Simulation summary

With rVV10, we obtain for NpO2F2 in R-3m a cell volume per atom of 15.4 Å^3/atom.